Calculated properties

| crystal | space group | case | method | computed width of the largest electronic gap close to E_F [eV] | computed HOMO-LUMO gap [eV] |
|---|---|---|---|---|---|
| HMnOCl | Cmc21 | substitutional Zn impurity at the Mn site (Zn_Mn), 1 in 8 | r2SCAN+rVV10 | 2.845 | 2.845 |